rev-vdW-DF2//r2SCAN+rVV10 predicts that the reaction Si-H* + Al(OMe)3 → Si-Al(OMe)2* + MeOH (ligand exchange on a hydrogen-ended surface) on Si(100)-(2×1):H (one H per dimer atom) (A_cell = 1.18 nm²) (remark: not checked against measurements) has a pre-reaction adsorption energy (negative = energetically favorable) of -0.59 eV, an energy of reaction ΔEr (reactants and products both separated) of 0.53 eV, a net energy change for adsorption plus surface reaction, starting from separated reactants and excluding product desorption of -0.57 eV and an E_des of the gas-phase product of 1.10 eV.
r2SCAN + one-dimensional multiphonon theory with HSE06 coupling predicts that Vac_In–Ga_In in c-In2O3 (on In bonded to 6 O at 2.19 Å on average and In bonded to 6 O at 2.19 Å on average, magnetization 1 μB per cell at charge 0 and 0 μB per cell at charge -1) (remark: a lower electronic state was found; such values missed their lab check badly, and real capture can be far faster) has a direct non-radiative multiphonon capture cross-section for electrons at 300 K, defect initially in charge state 0 of 2.8e-19 cm².
HISS predicts that H_i in wurtzite BeO [P6_3mc] (total spin moment of 0 μB in the +1 charge state and 1 μB in the 0 charge state, with a metastable structure in the 0 charge state) (remark: one charge is never the lowest (negative U); this method missed its lab check) has a charge-state transition level (0/+1) referenced to the VBM of 7.69 eV and a charge-state transition level (0/+1) under the CBM of 3.16 eV.
r2SCAN with HSE06 band edges predicts that Fe_i in cubic ordered Mg0.25Zn0.75Se [P-43m] (atomically ordered alloy) (remark: a lower state may be missing; such peaks were too low in GaN) has a luminescence band maximum for radiative capture of an electron by the defect with charge +2 of 1.15 eV.
rev-vdW-DF2 predicts that the band of the Ga-O stretch of O bonded to Ga and Zn (mixed with the motion of the slab's own bonds; Zn-O stretch of O bonded to Ga and Zn; one mode per cell) at the reacting site after the step O-H* + O-ZnEt* → (O)2Zn* + C2H6 (earlier: ZnEt2 binds at O-H and loses Et as C2H6) on amorphous InGaZnO4 with a surface OH density of 6.9 nm⁻² (1.2 nm² per periodic cell) (remark: not checked against measurements; one small patch, and a learned potential made the glass; the product may have lower forms) has an IR intensity per cell with the field normal to the surface of 22 km/mol.
DFT-r2SCAN predicts that a Ga atom (with a share of the trapped electrons; neighbours O at 1.95, 1.97, 2.09 and 2.24 Å; nearest metal Zn at 2.34 Å; 3.68 Å from the defect) at interstitial H (charge -1; as a hydroxyl; nearest metals Zn at 2.5 Å, Ga at 2.5 Å, Zn at 2.6 Å, Ga at 2.8 Å and Ga at 3.0 Å) in a-Ga-Zn-O (cation ratio Ga:Zn = 5:1) (remark: a learned potential made the glass; metals trap two of the electrons) has a change in atomic-sphere s occupancy Δns (same atom, with the defect minus without) of 0.14.
DFT-r2SCAN predicts that heavily antimony-doped 4H-SiC (P6_3mc) with 0.781% carbon-site substitution (3.8×10²⁰ cm⁻³) (neutral dopant in a periodic supercell, hexagonal site with 4 Si neighbors, undoped r2SCAN lattice parameters, 3m site symmetry, without SOC) (remark: not checked against measurements; another form is close in energy, and other methods may prefer it) has a shift of the lowest split CBM level upon doping of -0.245 eV, a spectral weight of the lowest CBM-derived level of 22 %, an E(2nd-lowest split CBM level, doped) − E_CBM(undoped) of -0.001 eV and an unfolded spectral weight of the second-lowest component of the split conduction band minimum of 73 %.
r2SCAN+rVV10 predicts that the etch step (*O)2SiCl2 + HF(g) → (*O)SiCl2F + *OH (HF breaking the Si-O back bond; once the site has reacted with 1 HCl) on (101)-oriented SiO2 in the alpha-cristobalite phase with 4.9 surface Cl atoms per nm² (A_cell = 1.63 nm²) has a Si-F distance at the transition state (a bond that the reaction forms) of 1.89 Å, a O-H distance at the transition state (a bond that the reaction forms) of 1.12 Å, a fluorine–hydrogen separation in the transition state for the bond that breaks of 1.24 Å, a silicon–oxygen separation in the transition state for the bond that breaks of 1.77 Å and a TS imag. freq. (lower limit) of 560 cm⁻¹.
transition-state theory with Eckart tunneling on ωB97M-V//ωB97X-D3(BJ) gives the gas-phase abstraction Ti(N(CH3)2)2Cl2 + SiCl3 → Ti(N(CH3)2)2Cl + SiCl4 (remark: not checked against measurements; overstated, as the saddle lies below the reactants) a log10 of the reaction efficiency k/k_coll at 100 °C in the high-pressure limit of -5.8, a log10 of the reaction efficiency k/k_coll at 200 °C in the high-pressure limit of -6.1, a log10 of the reaction efficiency k/k_coll at 300 °C in the high-pressure limit of -6.3 and a log10 of the reaction efficiency k/k_coll at 400 °C in the high-pressure limit of -6.4.
r2SCAN+rVV10 gives the ligand transfer F* + AlCl(CH3)2 → CH3* + AlFCl(CH3), which hands CH3 to a top Ti atom (originally bonded to 4 O and 2 F) on fluorinated anatase TiO2(101) with an F coverage of 10.3 nm⁻² (1.16 nm² slab cell) (remark: this method missed its lab check on barriers; a higher saddle may lie on the way; its electronic state is in doubt; the path was followed in a higher electronic state) an intrinsic activation energy (relative to the adsorbed reactant) of 0.61 eV.
RPBE on r2SCAN geometries gives an Sb atom dissolved interstitially in amorphous TaB2 (optimized from starting points in the largest free-volume pockets, avg. over sites) (remark: not checked against measurements; a learned potential made the glass) a solution energy referenced to bulk Sb of 3.62 eV.
HISS gives a Si monovacancy near the interface between Si3N4 and Si(001) (Si side of interface 1, 9.3 Å in, site bound to 4 Si) (remark: one site in one model; a nearby site is lower; a lower state of another sort isn't counted; the defect moves or rebonds away from this site; the carrier is trapped on other atoms nearby; the same calculation in HSE06 missed its lab check) an effective U for charge state -1 of 0.60 eV.